Simulation summary

crystal, symmetry, case, functional, remark, result
vacuum-separated Hf₀.₅Zr₀.₅O₂ (001) slab containing 6 cation planes and constructed from the non-centrosymmetric orthorhombic structure (space group Pca2_1), -, "polar axis c, Hf and Zr in alternate planes, with 1 × (3 O replaced by 2 N) on each face per 26 Å² cell, faces named by its polarization as cut", one-shot HSE06 on r2SCAN+rVV10 orbitals and geometries, "not checked against measurements; the film left that phase as it relaxed, and what it became depends on the search", "area-normalized excess energy ΔE/2A (average of both faces, relative to the crystal and free NH₃ and H₂O at 0 K) 4.549 J m⁻²; formation energy relative to bulk monoclinic P21/c and gas-phase NH₃ and H₂O at 0 K 1318.2 meV per cation"
H/Si(110) (1 H on each first-layer Si), -, "reaction Si-H* + BuSH → Si-SBu* + H2 (BuSH = butanethiol), lateral cell area: 1.25 nm²", HSE06-D3(BJ)//r2SCAN+rVV10, not checked against measurements, reaction energy from the separated reactants to the adsorbed products -0.84 eV; E(separated products) − E(separated reactants) -0.78 eV; ΔE_des (gaseous product) 0.06 eV
gaseous TaO2F⁻, -, "doublet, anion of: fluorodioxotantalum", ωB97X-D3(BJ), -, ZPE correction 0.188 eV
SiH₃(NiPr₂) on a distorted clean cubic TaN(100) surface, -, "non-dissociative adsorption, θ = 0.65 nm⁻²", rev-vdW-DF2, "the thin slab distorts; the surface is metastable, as it has a lower form; at best metastable, as a reacted form is lower in r2SCAN+rVV10", shortest adsorbate–surface Si–N distance 1.77 Å
the gas-phase dissociative ionization e⁻ + SiEtF → SiF + C2H5⁺ + 2 e⁻, -, -, PBE0-D3(BJ)//ωB97X-D3(BJ), not checked against measurements, "E_th (thermochemical, 0 K) 11.08 eV"
H₂O₂(ads) → 2 OH(ads) on Cu(111), -, -, non-spin-polarized r2SCAN+rVV10//rev-vdW-DF2 in VASP, the same calculation in rev-vdW-DF2 missed its lab check; these minima needn't be the lowest, "E_a,fwd (from the adjacent pre-TS minimum) 0.010 eV; reverse activation energy relative to the adjacent product-side local minimum 3.772 eV"
InGaZnO₄, "P2/m, no. 10", "S(O), Ga and Zn ordered in rows, charge +1, spin 1/2, on the O site with 2 Ga and 2 Zn at a mean 2.03 Å, about Cs symmetry, nucleus: In with 6 O at 2.12 to 2.26 Å, 3.38 Å from the atom with the most spin", DD-PBE0 on HSE06 geometries, this charge is never the stable one; the isotropic part lacks core polarization, Fermi contact hyperfine parameter a of ¹¹⁵In -24.3 MHz; ¹¹⁵In dipolar hyperfine coupling T (A∥ = A_iso + 2T) -0.59 MHz
gas-phase reaction Sc(Me-amd)3 → Sc(Me-amd)2 + Me-amd, -, "Me-amd: N,N'-dimethylacetamidinate", PBE0-D3(BJ), not checked against measurements, molar reaction enthalpy at 298 K 436.9 kJ mol⁻¹; ΔS at 298 K and 1 bar 184 J/(mol K)